First-principles data

free-standing (-111) slab of monoclinic (P21/c) Hf$_{0.5}$Zr$_{0.5}$O$_2$ with 6 cation layers, Hf and Zr in alternate planes, 2×1 cell, bare, doped with 1 Si for Hf per 88 Å² cell, dopants in the second cation layer; r2SCAN+rVV10 (remark: not checked against measurements); Si incorporation energy with uptake of α-cristobalite SiO2 and release of monoclinic HfO$_2$ 2.165 eV per Si; change in vacuum-level offset upon doping (face nearer the dopants minus far face) -0.17 eV
intermediate in the gas-phase ligand-exchange reaction RhCl(CO)$_2$ + Ga(CH$_3$)$_3$ → Rh(CH$_3$)(CO)$_2$ + Ga(CH$_3$)$_2$Cl, singlet spin state, old bonds retained alongside the new; r2SCAN-D4//ωB97X-D3(BJ) (remark: not checked against measurements); relative enthalpy ΔH at 298 K (isolated reactants taken as zero) -137.0 kJ mol⁻¹
Ta (Im-3m), P bound to a monovacancy, exposed to PH$_3$ and H$_2$ at 1 bar each, equilibrium vacancy population, compound formation suppressed; RPBE on rescaled r2SCAN geometries (remark: not checked against measurements; beyond the dilute limit, so only a formal value); log₁₀ c$_{eq}$ (dissolved P atoms per host atom, T = 100 °C) 5.4; log₁₀ c$_{eq}$ (dissolved P atoms per host atom, T = 400 °C) 3.8; log₁₀ c$_{eq}$ (dissolved P atoms per host atom, T = 800 °C) 3.2
Al$_3$Ni$_2$ (P-3m1), neutral Al vacancy defect; RPBE on r2SCAN geometries (remark: not checked against measurements); E$_{form}$ vs. elemental bulk Al 2.77 eV
Re (P6$_3$/mmc), free-standing [2-1-10] NW (diameter 0.45 nm), 3 atoms per unit cell; PBEsol on rescaled r2SCAN geometries (remark: functionals differ widely on its moments); density of states at the Fermi level 1.17 states/(eV atom)
diffusion of Th along the Ir(111)–α-Al$_2$O$_3$(0001) coincidence boundary, Al$_2$O$_3$ being Al-terminated, 3:1 surface unit cells, twist angle 30°, in-plane strain in Al$_2$O$_3$ of -1.1% and -1.1%; RPBE (remark: the same calculation in r2SCAN missed its lab check; an idealized interface; the cell's two interfaces act on each other across the thin layer); activation enthalpy of diffusion in the [-101] direction, including any defect formation enthalpy 2.72 eV; activation enthalpy of diffusion in the [1-21] direction, including any defect formation enthalpy 2.72 eV; activation energy difference relative to bulk diffusion, along the easiest direction -0.14 eV; Q$_{gb}$,min − Q$_{bulk}$ + E$_{seg}$ -3.20 eV
gaseous TiCl3I, name: trichloroiodotitanium; G0W0@ωB97X-D3(BJ)//ωB97X-D3(BJ) (remark: not checked against measurements); vertical ionization energy from occupied level 7 (counted from the HOMO, degenerate levels as one) 13.9 eV; vertical ionization energy from occupied level 8 (counted from the HOMO, degenerate levels as one) 21.3 eV; vertical ionization energy from occupied level 9 (counted from the HOMO, degenerate levels as one) 25.0 eV; vertical ionization energy from occupied level 10 (counted from the HOMO, degenerate levels as one) 25.4 eV
a free-standing (001) film of 4 cation layers cut from polar orthorhombic (Pca21) Hf0.5Zr0.5O2, polar axis c, Hf and Zr in alternate planes, with 2 H2O taken up on each face per 26 Å² cell; PBEsol on r2SCAN+rVV10 geometries (remark: not checked against measurements; it may have no barrier to the lower form; sensitive to the arrangement of H; only metastable); E$_{vac}$(P+ face) − E$_{vac}$(P− face) -0.44 eV